According to r2SCAN, Li4AlSbO6 (No. 5) has a linear pressure coefficient of Eg of 46.6 meV/GPa, a computed ∂Eg/∂(ln V) of -5.22 eV, a computed V(∂Eg^dir/∂V) of -5.07 eV and a modulus of hydrostatic compression of 112 GPa.
According to r2SCAN, garnet-type Ca3Zn3Te2O12 has a linear pressure coefficient of Eg of 44.5 meV/GPa, a computed ∂Eg/∂(ln V) of -5.36 eV, a computed V(∂Eg^dir/∂V) of -5.36 eV and a modulus of hydrostatic compression of 121 GPa.